With r²SCAN+rVV10, we obtain for rhombohedral CuSmPCl (R-3m) an electron effective mass m* of 0.68 mₑ.
With r²SCAN+U, we obtain for tetragonal zirconium vanadium oxide ZrVO4 (I41/a) an electron effective mass m* of 2.00 mₑ.
With r²SCAN+U, we obtain for monoclinic chromium titanium fluoride CrTiF6 (C2/m) an electron effective mass m* of 1.40 mₑ.
Calculations on cubic cesium cadmium tin bromide Cs2CdSnBr6 (Fm-3m) with r²SCAN+rVV10 yield an electron effective mass m* of 0.26 mₑ.
With r²SCAN+rVV10, we obtain for orthorhombic francium silver titanium selenide Fr2Ag2TiSe4 (C222) an electron effective mass m* of 0.95 mₑ.
With r²SCAN+rVV10, we obtain for monoclinic MgSbSe2Br (C2/m) an electron effective mass m* of 0.36 mₑ.
Calculations on monoclinic Y3Si2O6Cl5 (C2/m) with r2SCAN yield an electron effective mass m* of 1.80 mₑ.
With r²SCAN+rVV10, we obtain for orthorhombic francium manganese selenide Fr2MnSe2 (Ibam) an electron effective mass m* of 0.27 mₑ.
With r²SCAN+U, we obtain for rhombohedral NiRa2PoO6 (R-3m) an electron effective mass m* of 0.49 mₑ.
With r2SCAN, we obtain for KSbBr2F4 (P42/m) an electron effective mass m* of 1.10 mₑ.
With r2SCAN, we obtain for CaNpZr2O8 (Cmmm) an electron effective mass m* of 21.00 mₑ.
With r²SCAN+rVV10, we obtain for triclinic C19H15N2P (P-1) an electron effective mass m* of 4.70 mₑ.